Calculated properties

Within r2SCAN+rVV10, RbLiSe (#129) is found to have a vibrational free energy (50 K) of 29 meV/atom, a vibrational free energy (100 K) of 24 meV/atom, a vibrational free energy (200 K) of 1 meV/atom, a vibrational free energy (298 K) of -32 meV/atom, a vibrational free energy (600 K) of -178 meV/atom and a vibrational free energy (1000 K) of -430 meV/atom.

Within r2SCAN, Ag2Se (Pnma) is found to have a vibrational free energy (50 K) of 15 meV/atom, a vibrational free energy (100 K) of 5 meV/atom, a vibrational free energy (200 K) of -28 meV/atom, a vibrational free energy (298 K) of -74 meV/atom, a vibrational free energy (600 K) of -258 meV/atom and a vibrational free energy (1000 K) of -562 meV/atom.

Sr$_2$B$_2$O$_5$ (#14) was studied in r2SCAN, where its vibrational free energy (50 K) equals 92 meV/atom, its vibrational free energy (100 K) equals 90 meV/atom, its vibrational free energy (200 K) equals 80 meV/atom, its vibrational free energy (298 K) equals 64 meV/atom, its vibrational free energy (600 K) equals -18 meV/atom and its vibrational free energy (1000 K) equals -177 meV/atom.

ZrSi2-type HfGe$_2$ was studied in r2SCAN, where its vibrational free energy (50 K) equals 28 meV/atom, its vibrational free energy (100 K) equals 25 meV/atom, its vibrational free energy (200 K) equals 5 meV/atom, its vibrational free energy (298 K) equals -26 meV/atom, its vibrational free energy (600 K) equals -163 meV/atom and its vibrational free energy (1000 K) equals -405 meV/atom.

Within r2SCAN+rVV10, C$_2$H$_2$N$_8$O$_3$Pb (#15) is found to have a vibrational free energy (50 K) of 145 meV/atom, a vibrational free energy (100 K) of 143 meV/atom, a vibrational free energy (200 K) of 135 meV/atom, a vibrational free energy (298 K) of 122 meV/atom, a vibrational free energy (600 K) of 57 meV/atom and a vibrational free energy (1000 K) of -73 meV/atom.

Within r2SCAN+U, MgCo2(PO4)2 (P21/c) is found to have a vibrational free energy (50 K) of 88 meV/atom, a vibrational free energy (100 K) of 87 meV/atom, a vibrational free energy (200 K) of 80 meV/atom, a vibrational free energy (298 K) of 66 meV/atom, a vibrational free energy (600 K) of -8 meV/atom and a vibrational free energy (1000 K) of -158 meV/atom.

LiMoO$_2$ (#166) was studied in r2SCAN+U, where its vibrational free energy (50 K) equals 64 meV/atom, its vibrational free energy (100 K) equals 62 meV/atom, its vibrational free energy (200 K) equals 54 meV/atom, its vibrational free energy (298 K) equals 39 meV/atom, its vibrational free energy (600 K) equals -45 meV/atom and its vibrational free energy (1000 K) equals -213 meV/atom.

Within r2SCAN+rVV10, InSbTe3 (R3m) is found to have a vibrational free energy (50 K) of 15 meV/atom, a vibrational free energy (100 K) of 7 meV/atom, a vibrational free energy (200 K) of -26 meV/atom, a vibrational free energy (298 K) of -70 meV/atom, a vibrational free energy (600 K) of -250 meV/atom and a vibrational free energy (1000 K) of -549 meV/atom.

Y$_3$VO$_6$ (#36) was studied in r2SCAN+U, where its vibrational free energy (50 K) equals 61 meV/atom, its vibrational free energy (100 K) equals 59 meV/atom, its vibrational free energy (200 K) equals 51 meV/atom, its vibrational free energy (298 K) equals 34 meV/atom, its vibrational free energy (600 K) equals -55 meV/atom and its vibrational free energy (1000 K) equals -228 meV/atom.

Within r2SCAN+U, NiInF$_6$ (#2) is found to have a vibrational free energy (50 K) of 54 meV/atom, a vibrational free energy (100 K) of 52 meV/atom, a vibrational free energy (200 K) of 41 meV/atom, a vibrational free energy (298 K) of 21 meV/atom, a vibrational free energy (600 K) of -78 meV/atom and a vibrational free energy (1000 K) of -267 meV/atom.

C$_5$H$_5$BF$_4$KNO (#57) was studied in r2SCAN+rVV10, where its vibrational free energy (50 K) equals 165 meV/atom, its vibrational free energy (100 K) equals 163 meV/atom, its vibrational free energy (200 K) equals 154 meV/atom, its vibrational free energy (298 K) equals 141 meV/atom, its vibrational free energy (600 K) equals 75 meV/atom and its vibrational free energy (1000 K) equals -54 meV/atom.

Within r2SCAN, ScAlO3 (R-3) is found to have a vibrational free energy (50 K) of 79 meV/atom, a vibrational free energy (100 K) of 78 meV/atom, a vibrational free energy (200 K) of 74 meV/atom, a vibrational free energy (298 K) of 63 meV/atom, a vibrational free energy (600 K) of -4 meV/atom and a vibrational free energy (1000 K) of -147 meV/atom.

Within r2SCAN+U, La$_2$MnVO$_6$ (#14) is found to have a vibrational free energy (50 K) of 55 meV/atom, a vibrational free energy (100 K) of 53 meV/atom, a vibrational free energy (200 K) of 42 meV/atom, a vibrational free energy (298 K) of 22 meV/atom, a vibrational free energy (600 K) of -76 meV/atom and a vibrational free energy (1000 K) of -263 meV/atom.

Within r2SCAN+rVV10, Ga2Te5 (C2/m) is found to have a vibrational free energy (50 K) of 20 meV/atom, a vibrational free energy (100 K) of 12 meV/atom, a vibrational free energy (200 K) of -17 meV/atom, a vibrational free energy (298 K) of -57 meV/atom, a vibrational free energy (600 K) of -226 meV/atom and a vibrational free energy (1000 K) of -509 meV/atom.

Within r2SCAN+U, BaMnIrO$_6$ (#149) is found to have a vibrational free energy (50 K) of 68 meV/atom, a vibrational free energy (100 K) of 66 meV/atom, a vibrational free energy (200 K) of 55 meV/atom, a vibrational free energy (298 K) of 38 meV/atom, a vibrational free energy (600 K) of -51 meV/atom and a vibrational free energy (1000 K) of -224 meV/atom.

Within r2SCAN, Ta2Ni21B6 (Fm-3m) is found to have a vibrational free energy (50 K) of 51 meV/atom, a vibrational free energy (100 K) of 49 meV/atom, a vibrational free energy (200 K) of 38 meV/atom, a vibrational free energy (298 K) of 17 meV/atom, a vibrational free energy (600 K) of -84 meV/atom and a vibrational free energy (1000 K) of -275 meV/atom.

Within r2SCAN+U+rVV10, In2CrTiF8 (P-1, #2) is found to have a vibrational free energy (50 K) of 46 meV/atom, a vibrational free energy (100 K) of 43 meV/atom, a vibrational free energy (200 K) of 27 meV/atom, a vibrational free energy (298 K) of 2 meV/atom, a vibrational free energy (600 K) of -115 meV/atom and a vibrational free energy (1000 K) of -327 meV/atom.

SmBr$_3$ (#63) was studied in r2SCAN+rVV10, where its vibrational free energy (50 K) equals 20 meV/atom, its vibrational free energy (100 K) equals 14 meV/atom, its vibrational free energy (200 K) equals -13 meV/atom, its vibrational free energy (298 K) equals -52 meV/atom, its vibrational free energy (600 K) equals -215 meV/atom and its vibrational free energy (1000 K) equals -491 meV/atom.

Within r2SCAN, Ca$_2$MnAs$_2$ (#36) is found to have a vibrational free energy (50 K) of 29 meV/atom, a vibrational free energy (100 K) of 25 meV/atom, a vibrational free energy (200 K) of 6 meV/atom, a vibrational free energy (298 K) of -24 meV/atom, a vibrational free energy (600 K) of -161 meV/atom and a vibrational free energy (1000 K) of -401 meV/atom.

Within r2SCAN, ZrCuSn$_2$ (#129) is found to have a vibrational free energy (50 K) of 24 meV/atom, a vibrational free energy (100 K) of 18 meV/atom, a vibrational free energy (200 K) of -5 meV/atom, a vibrational free energy (298 K) of -40 meV/atom, a vibrational free energy (600 K) of -192 meV/atom and a vibrational free energy (1000 K) of -452 meV/atom.

Na$_3$RhH$_6$ (#62) was studied in r2SCAN, where its vibrational free energy (50 K) equals 129 meV/atom, its vibrational free energy (100 K) equals 127 meV/atom, its vibrational free energy (200 K) equals 118 meV/atom, its vibrational free energy (298 K) equals 104 meV/atom, its vibrational free energy (600 K) equals 32 meV/atom and its vibrational free energy (1000 K) equals -108 meV/atom.

TlHoSe2 (R-3m) was studied in r2SCAN+rVV10, where its vibrational free energy (50 K) equals 17 meV/atom, its vibrational free energy (100 K) equals 9 meV/atom, its vibrational free energy (200 K) equals -22 meV/atom, its vibrational free energy (298 K) equals -65 meV/atom, its vibrational free energy (600 K) equals -240 meV/atom and its vibrational free energy (1000 K) equals -532 meV/atom.

Within r2SCAN+rVV10, ordered MgSe$_{0.75}$S$_{0.25}$ (#31) is found to have a vibrational free energy (50 K) of 38 meV/atom, a vibrational free energy (100 K) of 34 meV/atom, a vibrational free energy (200 K) of 17 meV/atom, a vibrational free energy (298 K) of -9 meV/atom, a vibrational free energy (600 K) of -133 meV/atom and a vibrational free energy (1000 K) of -356 meV/atom.

Cu3Si (I4/mmm) was studied in r2SCAN, where its vibrational free energy (50 K) equals 34 meV/atom, its vibrational free energy (100 K) equals 31 meV/atom, its vibrational free energy (200 K) equals 15 meV/atom, its vibrational free energy (298 K) equals -11 meV/atom, its vibrational free energy (600 K) equals -136 meV/atom and its vibrational free energy (1000 K) equals -359 meV/atom.

Within r2SCAN, Ruddlesden–Popper NaPrTiO$_4$ is found to have a vibrational free energy (50 K) of 59 meV/atom, a vibrational free energy (100 K) of 57 meV/atom, a vibrational free energy (200 K) of 46 meV/atom, a vibrational free energy (298 K) of 26 meV/atom, a vibrational free energy (600 K) of -71 meV/atom and a vibrational free energy (1000 K) of -256 meV/atom.

NaScP$_2$S$_6$ (#43) was studied in r2SCAN, where its vibrational free energy (50 K) equals 48 meV/atom, its vibrational free energy (100 K) equals 45 meV/atom, its vibrational free energy (200 K) equals 30 meV/atom, its vibrational free energy (298 K) equals 6 meV/atom, its vibrational free energy (600 K) equals -107 meV/atom and its vibrational free energy (1000 K) equals -314 meV/atom.

GaAl3N4 (Cm) was studied in r2SCAN, where its vibrational free energy (50 K) equals 94 meV/atom, its vibrational free energy (100 K) equals 93 meV/atom, its vibrational free energy (200 K) equals 89 meV/atom, its vibrational free energy (298 K) equals 80 meV/atom, its vibrational free energy (600 K) equals 22 meV/atom and its vibrational free energy (1000 K) equals -106 meV/atom.

Within r2SCAN, LaFe$_4$Al$_8$ (#139) is found to have a vibrational free energy (50 K) of 44 meV/atom, a vibrational free energy (100 K) of 42 meV/atom, a vibrational free energy (200 K) of 31 meV/atom, a vibrational free energy (298 K) of 10 meV/atom, a vibrational free energy (600 K) of -96 meV/atom and a vibrational free energy (1000 K) of -294 meV/atom.

Within r2SCAN+U+rVV10, FeOF$_3$ (#2) is found to have a vibrational free energy (50 K) of 56 meV/atom, a vibrational free energy (100 K) of 53 meV/atom, a vibrational free energy (200 K) of 38 meV/atom, a vibrational free energy (298 K) of 15 meV/atom, a vibrational free energy (600 K) of -96 meV/atom and a vibrational free energy (1000 K) of -298 meV/atom.

pyrochlore La$_2$Sn$_2$O$_7$ was studied in r2SCAN, where its vibrational free energy (50 K) equals 60 meV/atom, its vibrational free energy (100 K) equals 58 meV/atom, its vibrational free energy (200 K) equals 48 meV/atom, its vibrational free energy (298 K) equals 31 meV/atom, its vibrational free energy (600 K) equals -62 meV/atom and its vibrational free energy (1000 K) equals -240 meV/atom.

Ba$_2$MnTe$_3$ (#62) was studied in r2SCAN+rVV10, where its vibrational free energy (50 K) equals 16 meV/atom, its vibrational free energy (100 K) equals 8 meV/atom, its vibrational free energy (200 K) equals -23 meV/atom, its vibrational free energy (298 K) equals -66 meV/atom, its vibrational free energy (600 K) equals -242 meV/atom and its vibrational free energy (1000 K) equals -537 meV/atom.

Within r2SCAN+rVV10, PbF$_4$ (#139) is found to have a vibrational free energy (50 K) of 44 meV/atom, a vibrational free energy (100 K) of 40 meV/atom, a vibrational free energy (200 K) of 23 meV/atom, a vibrational free energy (298 K) of -4 meV/atom, a vibrational free energy (600 K) of -126 meV/atom and a vibrational free energy (1000 K) of -345 meV/atom.